DFT results

- reaction of WCl5 with CH3OH to form W(CH3O)Cl4 and HCl in the gas phase: ωB97M-V//ωB97X-D3(BJ) κ_Eck at 100 °C for the highest-lying TS 1, κ_Eck at 200 °C for the highest-lying TS 1, κ_Eck at 300 °C for the highest-lying TS 1, κ_Eck at 400 °C for the highest-lying TS 1